Calculations on an ultrathin sheet of HfSe$_2$ with DFT (PBE) yield an electron affinity of 4.94 eV.
Calculations on an ultrathin sheet of As$_6$SSe$_4$Te$_4$ with DFT (PBEsol) (remark: doubtful) yield an electron affinity of 4.43 eV.